formula & space group & system & functional & remark & result \\
\hline
GeTeZr2 & R3m, #160 & - & r2SCAN & - & ΔEf -0.97 eV atom⁻¹ \\
Cs5P2I2 & Cmce & (021) surface & r2SCAN+rVV10 & perhaps lowered by a distortion & surface energy per unit area 0.26 J m⁻² \\